DFT (r2SCAN) run on Co17Y2 (R-3m), (01-12) facet finished: surface formation energy = 2.22 J/m²
DFT (r2SCAN) run on La2Ca3SrSb2O12 (P1), (100) facet finished: surface formation energy = 1.28 J/m²
DFT (r2SCAN) run on Na8Tl7Ni8BF48 (P1), (1-11) facet (remark: may be polar) finished: surface formation energy = 0.38 J/m²
r²SCAN+rVV10 run on LiInS2 (lithium indium disulfide) (Pna2_1), (011) facet finished: surface formation energy = 0.69 J/m²
DFT (r2SCAN) run on CdAg2Lu (Fm-3m), (111) facet finished: surface formation energy = 1.19 J/m²
DFT (r2SCAN) run on BaRh5P2 (Immm), (100) surface finished: surface formation energy = 1.44 J/m²
DFT (r2SCAN) run on Hf2SrN3 (P-3m1), (0001) facet finished: surface formation energy = 1.11 J/m²
DFT (r2SCAN) run on TiScN2 (I4_1/amd), (001) facet finished: surface formation energy = 1.44 J/m²
DFT (r2SCAN) run on Ni4LuB (P6/mmm), (10-10) facet, spin-paired calculation finished: surface formation energy = 2.25 J/m²
DFT (r2SCAN) run on GaCo3Fe2 (P-3m1), (10-13) facet finished: surface formation energy = 2.50 J/m²
r²SCAN+rVV10 run on Rb2MoO4 (Pnma), (012) surface finished: surface formation energy = 0.39 J/m²
r²SCAN+rVV10 run on SmTl9Te6 (I4/m), (211) facet (remark: perhaps lowered by a distortion) finished: surface formation energy = 0.38 J/m²
DFT (r2SCAN) run on Cd8Be8Ge16SbP31 (P1), (110) facet (remark: may be polar) finished: surface formation energy = 0.88 J/m²
DFT (r2SCAN) run on RuO3 (ruthenium(VI) oxide) (P6_322), (10-11) facet finished: surface formation energy = 0.69 J/m²
DFT (r2SCAN) run on K2GeAs2 (Ibam), (130) surface finished: surface formation energy = 0.26 J/m²
DFT (r2SCAN) run on Pt3Pd (I4/mmm), (101) facet finished: surface formation energy = 1.96 J/m²
r²SCAN+rVV10 run on zinc-blende MgSe (F-43m), (110) surface finished: surface formation energy = 0.64 J/m²
DFT (r2SCAN) run on ZrNi2Rh (P4/mmm), (001) surface finished: surface formation energy = 2.38 J/m²
r²SCAN+rVV10 run on AlCuEr2 (P4/mmm), (110) facet finished: surface formation energy = 1.42 J/m²
DFT (r2SCAN) run on ordered La4Sn0.25Si2.75 (P-4), (120) facet finished: surface formation energy = 1.03 J/m²
DFT (r2SCAN) run on BeIr2Tb2 (C2/c), (100) facet finished: surface formation energy = 1.53 J/m²
DFT (r2SCAN) run on defect spinel Ti3Zn2O8, (110) facet finished: surface formation energy = 0.76 J/m²
DFT (r2SCAN) run on LaCo2Ge2 (I4/mmm), (001) surface finished: surface formation energy = 1.26 J/m²
DFT (r2SCAN) run on Ga8Co2Mn (Cmmm), (001) facet finished: surface formation energy = 1.16 J/m²